| Crystal | Space group | System | Theory | Electron work function [eV] |
|---|---|---|---|---|
| Y4SiAs2Se | I-4m2 | (100) surface, 11.5 Å film | GGA-PBEsol | 3.97 |
| Al4 Co1 Ni1 Ru2 | I4/mmm | (100) surface plane, 8.3 Å film | r²SCAN | 4.84 |
| FeCo8 | I4/mmm | (100) surface, 11.1 Å film | GGA-PBEsol | 4.51 |
| CoNi3Cu2 | - | (0001) film, about 12 Å thick | r²SCAN | 5.17 |